{"compound": "strontium calcium uranium sulfide Sr2CaUS6", "space_group": "P2_1/c", "method": "r²SCAN+rVV10", "mean Bader basin volume (Sr) [Å³]": 19.2, "mean Bader basin volume (Ca) [Å³]": 13.0, "mean Bader basin volume (U) [Å³]": 17.1, "mean Bader basin volume (S) [Å³]": 31.1}
{"compound": "Y2Rh2Zn intermetallic", "space_group": "C2/c", "method": "DFT (r2SCAN)", "mean Bader basin volume (Y) [Å³]": 16.0, "mean Bader basin volume (Rh) [Å³]": 24.8, "mean Bader basin volume (Zn) [Å³]": 17.8}
{"compound": "strontium calcium lead bromide SrCaPb2Br8", "space_group": "P2/m", "method": "r²SCAN + spin-orbit coupling", "valence spin splitting [meV]": 0.00, "valence spin splitting coefficient α [eV Å]": 0.00, "conduction spin splitting [meV]": 0.00, "conduction spin splitting coefficient α [eV Å]": 0.00}
{"compound": "gadolinium niobium oxide Gd3NbO7", "space_group": "Pnma", "method": "DFT (r2SCAN)", "mean Bader charge (Gd) [e]": 2.17, "mean Bader charge (Nb) [e]": 2.87, "mean Bader charge (O) [e]": -1.34}
{"compound": "Cu2Ag7 intermetallic", "space_group": "I4/mmm", "method": "DFT (r2SCAN)", "absorption of a small sphere in water (400 to 700 nm) [μm²/μm³]": 44, "absorption of a small sphere in water (700 to 1350 nm) [μm²/μm³]": 0.58}
{"compound": "CaAg8Ga4 intermetallic", "space_group": "I4/mmm", "method": "DFT (r2SCAN)", "quadrupole coupling size (Ga) [MHz]": 8.52, "highest NQR line (Ga) [MHz]": 4.45}
{"compound": "HfTi2Te4", "space_group": "C2/m", "method": "r²SCAN+rVV10", "site moments (Hf) [μB]": -0.10, "site moments (Ti) [μB]": 0.81}
{"compound": "lithium ytterbium indium germanide LiYb2InGe2", "space_group": "Pnma", "method": "DFT (r2SCAN)", "formation energy [eV per atom]": -0.70}
{"compound": "1T-NbS2", "method": "r²SCAN+rVV10", "electrons per atom (filled shells, Nb 4d)": 4.0, "electrons per atom (filled shells, S 3p)": 4.4, "band centre from the Fermi level (filled shells, S 3p) [eV]": -3.75}
{"compound": "C14 LuMg2", "space_group": "P63/mmc", "method": "DFT (r2SCAN)", "volume [Å³ per atom]": 24.7}
{"compound": "Ti3In intermetallic", "space_group": "Pm-3n", "method": "DFT (r2SCAN)", "unscreened plasma energy of free electrons [eV]": 2.01, "lowest plasmon [eV]": 16.08, "plasmonic quality −ε1/ε2 at 633 nm": 0.28, "sunlight absorbed by an opaque piece [%]": 40, "daylight through a 10 nm film [%]": 25, "mean interband ε2 from 800 to 2500 nm": 47}
{"compound": "MgAg3Zn2 intermetallic", "space_group": "P4/mmm", "method": "DFT (r2SCAN)", "mean Bader basin volume (Mg) [Å³]": 6.1, "mean Bader basin volume (Ag) [Å³]": 21.6, "mean Bader basin volume (Zn) [Å³]": 13.5}
{"compound": "Y6Mg5Zn intermetallic", "space_group": "Cmmm", "method": "DFT (r2SCAN)", "volume [Å³ per atom]": 26.8}
{"compound": "thallium calcium uranium selenide Tl2Ca2USe6", "space_group": "C2/m", "method": "r²SCAN+rVV10", "hole mass (at 12° from c) [m_e]": 0.77, "hole mass (at 12° from the normal to the bc plane) [m_e]": 2.9, "hole mass (along b) [m_e]": 3.0}
{"compound": "cubic SnO2", "space_group": "Pa-3", "system": "Sn-119 Mossbauer data", "method": "DFT (r2SCAN)", "isomer shift against CaSnO3 or SnO2 (Sn) [mm/s]": 0.11, "quadrupole splitting (Sn) [mm/s]": -0.89, "field gradient Vzz (Sn) [×10²¹ V/m²]": 10.7, "field gradient's asymmetry (Sn)": 0.00}
{"compound": "TiFe intermetallic", "space_group": "Pm-3m", "method": "DFT (r2SCAN)", "mean Bader basin volume (Ti) [Å³]": 9.4, "mean Bader basin volume (Fe) [Å³]": 16.0}
{"compound": "erbium aluminum carbide ErAl3C3", "space_group": "P6_3/mmc", "method": "DFT (r2SCAN)", "shear modulus [GPa]": 151, "Young's modulus [GPa]": 350, "Poisson ratio": 0.16, "density [g/cm³]": 5.48, "hydrostatic bulk modulus [GPa]": 171, "universal anisotropy index": 0.02}
{"compound": "cesium gold neptunium telluride CsAuNpTe3", "space_group": "Cmcm", "method": "r²SCAN+rVV10", "hole mass (along a) [m_e]": 0.50, "hole mass (along c) [m_e]": 2.6}
{"compound": "rubidium magnesium hydride Rb3MgH5", "space_group": "I4/mcm", "method": "DFT (r2SCAN)", "formation energy [eV per atom]": -0.30}
{"compound": "ordered Zr0.5Ti0.5Zn", "space_group": "P4/mmm", "method": "DFT (r2SCAN)", "nearest neighbours (Ti–Zn) [Å]": 2.70, "nearest neighbours (Zr–Zn) [Å]": 2.89}
{"compound": "lead protactinium fluoride PbPaF6", "space_group": "Fm-3m", "method": "DFT (r2SCAN)", "mean electron effective mass [electron masses]": 2.10}
{"compound": "rubidium lanthanum gallium oxide Rb2LaGaO4", "space_group": "I-4", "method": "DFT (r2SCAN)", "formation energy [eV per atom]": -2.34}
{"compound": "C2H6MgO6", "space_group": "P21/c", "method": "hybrid DFT (HSE06)", "calculated least direct gap [eV]": 6.96, "calculated band gap with spin-orbit coupling [eV]": 6.94}
{"compound": "sodium silver osmium chloride Na2AgOsCl8", "space_group": "P2/m", "method": "r²SCAN+rVV10", "formation energy [eV per atom]": -1.13}
{"compound": "La3Ag intermetallic", "space_group": "P4/mmm", "method": "DFT (r2SCAN)", "bulk modulus [GPa]": 29}
{"compound": "ZrTi2NiPd3As4", "space_group": "Pm", "method": "DFT (r2SCAN)", "field gradient Vzz (Zr) [×10²¹ V/m²]": -2.77, "field gradient's asymmetry (Zr)": 0.04, "quadrupole coupling size (Zr) [MHz]": 11.8, "highest NQR line (Zr) [MHz]": 3.53, "field gradient Vzz (Ni) [×10²¹ V/m²]": 0.89, "field gradient's asymmetry (Ni)": 0.17}
{"compound": "strontium gold phosphide Sr2Au3P", "space_group": "Fmmm", "method": "DFT (r2SCAN)", "interband ε2 (3 eV)": 6.5, "interband ε2 (5 eV)": 5.1}
{"compound": "NiP3O9", "space_group": "Pbcm", "method": "hybrid DFT (HSE06)", "sizes of the largest moments within atomic spheres (Ni) [μB]": 0.92}
{"compound": "Sc6CO2N3", "space_group": "C2/m", "method": "DFT (r2SCAN)", "interband ε2 (0.5 eV)": 5.3, "interband ε2 (0.75 eV)": 1.4, "interband ε2 (1 eV)": 0.61, "interband ε2 (1.25 eV)": 0.33, "interband ε2 (1.5 eV)": 0.20, "interband ε2 (2 eV)": 1.6}
{"compound": "C19H16ClNO3", "space_group": "P2_1", "method": "r²SCAN+rVV10", "volume [Å³ per atom]": 9.8}
{"compound": "ordered Sr0.5Ca0.5I2", "space_group": "P2/m", "method": "r²SCAN+rVV10", "energy above hull [meV/atom]": 11, "cohesive energy [eV/atom]": 3.55, "density [g/cm³]": 4.12, "formation energy with spin-orbit coupling [eV/atom]": -1.866}
{"compound": "strontium magnesium rhodium arsenide Sr2MgRh4As3", "space_group": "P-4m2", "method": "DFT (r2SCAN)", "resistivity times mean free path along worst axis [×10⁻¹⁶ Ω m²]": 21.0}